r²SCAN gives Lu2HfH2O4 (P-3m1, No. 164) a formation energy per atom of -2.85 eV/atom.

HSE predicts that CsAuO (Cmcm, No. 63) has a computed bandgap of 2.74 eV.